Simulation summary

vdW-DF-cx gives MnS2 (P-3m1) a net moment of 0.93 μB/atom.
r²SCAN gives NbWMoS6 (P3m1) ([11-20] axis strained uniaxially by +3%) a density of states within about 0.2 eV of the Fermi level of 0.293 states/eV per atom.
r²SCAN gives Ag2CuInS4 (I-42m) (-0.8% biaxial strain in the (001) plane) a volume of 21.8 Å³/atom.
EAM (force field) gives NiPtAg12 (P-1) a lowest optical phonon at the zone centre (negative if imaginary) of 55.57 cm⁻¹.
r²SCAN predicts that half-Heusler MgCuSb (F-43m) (+1.5% biaxial strain in the (001) plane) has a lowest optical phonon at the zone centre (negative if imaginary) of 157.1 cm⁻¹.
PBEsol+DMFT predicts that Co4PtCu4 (I4/mmm) has a largest lasting moment of a d shell in the paramagnet of 1.078 μB, a largest instantaneous moment of a d shell of 1.671 μB and a mass enhancement of the quasiparticles of 2.744.
LDA predicts that MoIr2 (P6/mmm) has a calculated band gap of 0.00 eV.
SevenNet-l3i5 (machine-learned potential) predicts that Ag3Co3Al (R3m) has a lowest optical phonon at the zone centre (negative if imaginary) of 30.37 cm⁻¹.